Calculated properties

When BeGeAsP [Cc] is calculated with r2SCAN, the bulk modulus is 84 GPa.